With RPBE at r²SCAN's lattice, we obtain for the Mg_B–Si_B pair in cubic BN (charge 0, C1 but nearly Cs symmetry) a mean distance from Si to 4 N neighbours (for the defect's Si) of 1.678 Å.
With G0W0@ωB97X-D3(BJ)//ωB97X-D3(BJ), we obtain for gaseous SOF3 (name: trifluorooxosulfur) (remark: not checked against measurements) a binding energy of occupied level 7 (counted from the highest, with levels of like energy grouped) of 16.8 eV, a binding energy of occupied level 8 (counted from the highest, with levels of like energy grouped) of 17.2 eV, a binding energy of occupied level 9 (counted from the highest, with levels of like energy grouped) of 17.4 eV, a binding energy of occupied level 10 (counted from the highest, with levels of like energy grouped) of 18.3 eV, a binding energy of occupied level 11 (counted from the highest, with levels of like energy grouped) of 19.2 eV and a binding energy of occupied level 12 (counted from the highest, with levels of like energy grouped) of 20.2 eV.
Calculations on an AbC–BccB-stacked parallel van der Waals heterobilayer of GaSe-type AlS on HfS2 (sites lettered from the bottom, anions in capitals, strained to a common lattice) with HSE06 on r²SCAN+rVV10 geometries (remark: not checked against measurements) yield a valence band maximum relative to the vacuum above (at 0.30 of the way from Γ to K) of -6.646 eV, a share of the valence band maximum on layer 1 from the bottom of 9 %, a share of the valence band maximum on layer 2 from the bottom of 91 %, a conduction band minimum relative to the vacuum above (at M) of -4.989 eV, a share of the conduction band minimum on layer 1 from the bottom of 100 % and a share of the conduction band minimum on layer 2 from the bottom of 0.00 %.
With DFT-r2SCAN, we obtain for a Pt_i center in Zn4SeS3 (P-43m) (an ordered alloy) a Bader charge of the Pt atom (defect charge +2) of 0.07 e, a Bader charge of the Pt atom (defect charge +1) of -0.13 e and a Bader charge of the Pt atom (defect charge 0) of -0.31 e.
Calculations on a Re_Al center in alpha-Al2O3 (in its lowest form at each charge) with DFT-HSE06 (remark: not checked against measurements) yield a relaxation volume (charge 0) of 8.5 Å³.
With DLPNO-CCSD(T)/CBS//B3LYP-D4 plus ωB97M-V/SMD solvation, we obtain for the aqueous reaction HF + Si(OH)3(PH2) → SiF(OH)3 + PH3 (undissociated molecules at 1 mol/L in pure water, no explicit solvent) (remark: checked against only a few measurements; the continuum hydrates HF too weakly) a Gibbs energy of reaction at 25 °C of -130.9 kJ/mol.
Calculations on the reaction Co(CH2CHCH2)(CO)3(g) + 9/2 O2(g) → Co(s) + 6 CO2(g) + 5/2 H2(g) with RPBE//rev-vdW-DF2 (remark: this method missed its lab check, putting depositions too far uphill) yield an electronic reaction energy of -18.76 eV, a reaction free energy with each gas at 1 bar (200 °C) of -20.40 eV, a reaction free energy with each gas at 1 bar (300 °C) of -20.68 eV and a reaction free energy with each gas at 1 bar (400 °C) of -20.97 eV.
With r²SCAN+rVV10, we obtain for an N atom (in C6H16N2Zr; bonded to 2 C and Zr; one of 2 alike) of the adsorbed product of the step O-H* + O-Zr(NEtMe)3* → (O)2Zr(NEtMe)2* + HNEtMe (earlier: Zr(NEtMe)4 binds at O-H and loses NEtMe as HNEtMe) on amorphous InGaZnO4 with 6.9 OH per nm² (coverage 0.86 per nm²) (remark: one small patch, and a learned potential made the glass; the surface is metastable, as it has a lower form; the product may have lower forms) a bond length N-C of 1.45 Å, a bond length N-Zr of 2.09 Å and a height above the adsorbate-free surface's top heavy atom of 1.0 Å.
Calculations on the Fe_Ga–Sn_Ga pair in wurtzite GaN (P6_3mc) (charge 0, spin 2, about Cs symmetry, nucleus: Ga with 4 N at 1.92 to 1.96 Å, 3.26 Å from the atom with the most spin, mean of 2 alike) with r²SCAN on HSE06 geometries (remark: the isotropic part lacks core polarization; in a test radical the isotropic part was over 25% off the all-electron value) yield an isotropic ⁶⁹Ga hyperfine coupling a of 5.59 MHz and an axial ⁶⁹Ga hyperfine coupling b (A∥ = a + 2b) of 0.64 MHz.
Calculations on an O atom (neighbours Ga at 1.78 Å (which has 4 O), Ga at 1.79 Å (4 O); 3.26 Å from the defect) at an O vacancy (charge 0; the missing O was bonded to 1 In and 2 Ga; nearest metals Ga at 1.4 Å, In at 2.0 Å, Ga at 2.7 Å, Ga at 2.9 Å and Ga at 3.3 Å) in amorphous oxide of In and Ga in the atomic ratio 1:5 (1 eV broadening, energy scale calibrated to ZnO's measured peak) with r²SCAN with half a core hole (remark: not checked against measurements; a learned potential made the glass) yield a peak cross-section of the O K-edge absorption (1st of 2 peaks) of 1.02 Mb and a peak cross-section of the O K-edge absorption (2nd of 2 peaks) of 0.50 Mb.
Calculations on thermal ALD of Cu on Cu(111) from [Cu(Me-amd)]2, then CH3CH2I, then H2 (doses: 10 Pa for 2 s then 100 Pa for 10 s then 100 Pa for 10 s, with 5 s purges, Me-amd: N,N'-dimethylacetamidinate) with a mean-field microkinetic model on optB88-vdW//rev-vdW-DF2 (worse than guessing on published processes) (remark: this model missed its lab check; the precursor already loosens a ligand as it lands; the model has no sink for the precursor's carbon, so any that stays limits growth; unlimited, CVD-like growth from an endless supply of gas) yield a net Cu growth per cycle (100 °C) of 0.48 atoms/nm², a net Cu growth per cycle (200 °C) of 38 atoms/nm², a net Cu growth per cycle (300 °C) of 6000 atoms/nm² and a net Cu growth per cycle (400 °C) of 170000 atoms/nm².
With HISS, we obtain for Ti replacing Al near the interface of an amorphous Al2O3 layer on amorphous InGaZnO4 (1.3 Å into the amorphous Al2O3 from interface 1) (remark: one site in one model; shallow levels aren't counted) a stable charge with the Fermi level at the VBM of amorphous InGaZnO4 of 1 e and a stable charge with the Fermi level at the CBM of amorphous InGaZnO4 of 0.00 e.
Calculations on the etch step (*O)TiF3 + HF(g) + H2O(g) → *OH + H2O(g) + TiF4(g) (HF breaking the last Ti-O back bond, with H2O as the proton's relay; once the site has reacted with 2 HF; Ti in place of the reacting Si atom; the site also has a dative bond to *OH) on α-cristobalite SiO2(101) at a single-silanol coverage of 4.9 groups/nm² (1.63 nm² cell) with HSE06-D3(BJ)//r²SCAN+rVV10 (remark: not checked against measurements) yield a co-adsorption energy of both molecules before reaction (negative if bound) of -1.40 eV.
Calculations on a Zn atom (bonded to 4 O; 3.68 Å from the defect) at an O vacancy (charge +2; the missing O was bonded to 1 Ga and 2 Zn; nearest metals Ga at 1.8 Å, Zn at 2.1 Å, Zn at 2.5 Å, Zn at 3.2 Å and Zn at 3.6 Å) in amorphous oxide of Ga and Zn in the atomic ratio 1:5 with DFT-r2SCAN (remark: such values missed their lab check; a learned potential made the glass) yield a quadrupole coupling C_Q of ⁶⁷Zn of -26.0 MHz and a field-gradient asymmetry η of 0.66.
Calculations on the Ca_Ga–Cl_O pair in monoclinic Ga2O3 (charge 0, on the Ga site with 6 O at 1.94 to 2.07 Å and the O site with 3 Ga at 1.84 to 1.94 Å, atom: Ga with 3 O at 1.80 to 1.82 Å and 1 Cl at 2.24 Å, 2.2 Å from the defect) with DFT-r2SCAN yield a Bader charge of Ga (ground state) of 1.86 e and a change in the Bader charge of Ga (from the perfect crystal) of -0.05 e.
With harmonic transition-state theory on rev-vdW-DF2, we obtain for the reaction Pt(CH3)2(Cp)* → Pt(CH3)2* + (Cp)* on Pt(111) (remark: this method missed its lab check on barriers) a log10 of the backward rate constant in s⁻¹ (300 °C, per site at unit coverages) of 5.5.
With r²SCAN ΔSCF on HSE06 geometries, we obtain for an O atom (bonded to 2 Si at 1.62 to 1.64 Å with an angle of 127°; 2.3 Å from the defect's centre; 2.3 Å into the amorphous SiO2 from the interface) at an O vacancy (charge 0; 0.6 Å into the amorphous SiO2 from the interface) in a stack of SiO2 on the (110) surface of Si0.75Ge0.25 constrained in plane to the silicon lattice (remark: atoms' shifts narrowly missed their lab check; one small model of the interface) a core-level O 1s binding-energy shift (relative to the same atom without the defect) of -0.19 eV.
With LAK on r²SCAN geometries, we obtain for an O atom (bonded to 3 In and 1 Zn; 2.97 Å from the defect) at interstitial H (charge +1; as a hydroxyl; nearest metals Zn at 2.4 Å, Zn at 2.4 Å, In at 2.5 Å, In at 2.6 Å and Ga at 2.7 Å) in amorphous In-Ga-Zn oxide (In:Ga:Zn = 2:1:2) (remark: such values missed their lab check; a learned potential made the glass; the sign means little, as η is near 1) a quadrupole coupling C_Q of ¹⁷O of -1.52 MHz.
Calculations on Na on Al's site in wurtzite AlN (P63mc) (with the pure elements as reservoirs) with DFT-HSE06 (remark: not checked against measurements) yield a formation energy with Fermi level in mid gap of 5.56 eV, a most stable charge with Fermi level in mid gap of -2 e, a formation energy with Fermi level at valence band top (charge +1) of 7.10 eV, a formation energy with Fermi level at valence band top (charge 0) of 8.00 eV, a formation energy with Fermi level at valence band top (charge -1) of 9.34 eV and a formation energy with Fermi level at valence band top (charge -2) of 11.16 eV.
Calculations on the band of the skeletal bend at C bonded to three C and Ru (the 3rd highest in wavenumber of 3 such; 2 modes per cell) at the reacting site after the step Ru(dmbd)(CO)3 → Ru(dmbd)(CO)2* + CO* (dmbd = 2,3-dimethylbutadiene) on pristine W(110) (1.1 nm² cell) with DFT-PBEsol (remark: not checked against measurements; the product may have lower forms) yield an infrared intensity (per cell, field normal to the surface) of 1.4 km/mol.
With r²SCAN+rVV10, we obtain for the reaction O-TiCl3* + H2O → O-TiCl2(OH)* + HCl (co-reactant's ligand exchange; following O-H* + TiCl4 → O-TiCl3* + HCl; the grafted Ti is bonded to two O and one OH of the surface) on hydroxylated m-ZrO2(001) with 7.5 bridging OH per nm² (1.07 nm² cell) a highest occupied level of the slab (before the step, relative to vacuum) of -7.73 eV, a lowest unoccupied level of the slab (before the step, relative to vacuum) of -4.77 eV, a highest occupied level of the slab (after the step, with any gaseous product gone, relative to vacuum) of -7.60 eV and a lowest unoccupied level of the slab (after the step, with any gaseous product gone, relative to vacuum) of -4.27 eV.
Calculations on the Si_C–O_i pair in 4H-SiC (on the quasi-cubic site of C, net spin 1 μB at charge +3 and 0 μB at charge +2) with DD-r²SCAN (remark: one charge is never the lowest (negative U)) yield a transition level above valence band (+3/+2) of 0.26 eV and a transition level below conduction band (+3/+2) of 3.25 eV.
Calculations on a single Ga adatom on bare anatase TiO2(101) with transition-state theory on rev-vdW-DF2 with r²SCAN+rVV10's prefactor (remark: the same calculation in r2SCAN+rVV10 missed its lab check on barriers) yield a rate per path of hopping in the easiest direction (25 °C) of 7.4e+07 s⁻¹, a rate per path of hopping in the easiest direction (100 °C) of 6.3e+08 s⁻¹, a rate per path of hopping in the easiest direction (250 °C) of 7.3e+09 s⁻¹ and a rate per path of hopping in the easiest direction (400 °C) of 2.8e+10 s⁻¹.
With binary-encounter-Bethe (BEB) theory on G0W0 levels//ωB97X-D3(BJ), we obtain for gaseous GaHF2 (name: difluorohydridogallium) (remark: this method missed its lab check) a peak total electron-impact ionization cross section of 5.60 Å².
With DFT-r2SCAN, we obtain for BaF2 (Fm-3m) (fluorite-type structure, in shear on (111) along [11-2], other stresses relaxed) (remark: not checked against measurements; in r2SCAN an instability sets in before the peak; the crystal gives way abruptly) an engineering shear strain at the peak stress of 35 %.
With r²SCAN+rVV10, we obtain for initially bare tetragonal SrTiO3(001), SrO-ended, after replacing 14.9 O per nm² by S (1.21 nm² cell) (remark: a rebuilt layer, which a real surface needn't reach; from a provisional projection; the slab may be too thin) a mean ICOHP of the intact back bonds to O before the modification (surface Ti bonded to 1 S of the added atoms) of -4.59 eV and a mean ICOHP of the intact back bonds to O after the modification (surface Ti bonded to 1 S of the added atoms) of -4.81 eV.
Calculations on Ni substituting for Si at the coherent interface of C54 TiSi2(001) with O-terminated α-quartz SiO2(0001) (substituting on the most open Si site, one solute atom per 0.59 nm², matched at 1:1 surface cells, rotated by 0.1°, SiO2 strained by -2.9% and -3.4%, with a the shortest axis and c the longest) with DFT-r2SCAN (remark: not checked against measurements; an idealized interface, with no sites tried inside the SiO2) yield a segregation energy from a substitutional site in bulk TiSi2 (negative if bound) of -1.26 eV.
With transition-state theory on rev-vdW-DF2//r²SCAN+rVV10, we obtain for the etch step (*N)2SiF2 + HF(g) + NH3(g) → (*N)SiF3 + *NH + NH3(g) (HF breaking the Si-N back bond, with NH3 as the proton's relay; once the site has reacted with 1 HF) on amorphous Si3N4 slab bearing 4.3 NH2 and 4.3 NH per square nanometer of surface (at the Si that starts bonded to F at 1.59, F at 1.61, N at 1.73 and N at 1.75 Å, whose 1.75 Å bond breaks, 1.16 nm² cell) (remark: r2SCAN+rVV10 missed its lab check on barriers; a lower path may exist; a proton is already shared or passed in the adsorbed state; its edge-sharing tetrahedra may be unusually reactive; one patch of a glass that a learned potential made; one site of one small amorphous model; the surface is metastable, as it has a lower form) a log10 of the rate constant of crossing the barrier in s⁻¹ (from the adsorbed state, 250 °C) of -1.5 and a log10 of the rate constant of crossing the barrier in s⁻¹ (from the adsorbed state, 600 °C) of 3.8.
Calculations on a vacuum-separated HfO2 (101) slab containing 8 cation planes and constructed from the non-centrosymmetric orthorhombic structure (space group Pca2_1) (polar axis c, with 5 H2O taken up on each face per 36 Å² cell) with one-shot HSE06 on r²SCAN+rVV10 orbitals and geometries (remark: not checked against measurements; the lowest empty level may be a vacuum state; some molecules are loosely bound and turn easily; sensitive to the arrangement of H; the k-mesh can miss a band edge) yield an electron affinity (polarization's positive face) of 0.62 eV, an electron affinity (polarization's negative face) of 4.68 eV and a calculated band gap (counting any surface states) of 3.79 eV.
Calculations on Zn_6 on NH-terminated TiN(111), NH filling every site of the next N layer (lowest form found, unreacted with the surface) with RPBE (remark: the same calculation in r2SCAN+rVV10 missed its lab check; an idealized termination) yield a binding energy per atom against isolated adatoms (positive if bound) of 0.11 eV, an energy to detach one atom as an isolated adatom of 0.23 eV, an energy per atom relative to the bulk metal of 0.63 eV and a binding energy per atom against free atoms (positive if bound) of 0.11 eV.
Calculations on 2H-WS2 (P63/mmc) substitutionally doped with iodine to 7.7×10²⁰ cm⁻³ (2.08% of the sulfur sites) (bulk layered crystal, periodic array of neutral dopants, at the undoped r2SCAN+rVV10 lattice, no spin-orbit coupling) with TASK on r²SCAN+rVV10 geometries (remark: not checked against measurements) yield a calculated band gap of the undoped host of 1.374 eV.
Calculations on the model's 2 O atoms bonded to two Si and one Hf in the amorphous SiO2 on the channel's lower face in a stack of HfO2/SiO2/strained-Si0.5Ge0.5(001) stack (Si in-plane lattice parameter) with PBEsol on HSE06 geometries (remark: atoms' shifts narrowly missed their lab check; one small model of the interface; the alloy is an ordered stand-in; includes this model's interface dipole) yield a mean initial-state O 1s binding-energy shift (relative to the mean line inside the amorphous SiO2 on the channel's upper face) of 0.81 eV, a lowest initial-state O 1s binding-energy shift (relative to the mean line inside the amorphous SiO2 on the channel's upper face) of 0.71 eV and a highest initial-state O 1s binding-energy shift (relative to the mean line inside the amorphous SiO2 on the channel's upper face) of 0.92 eV.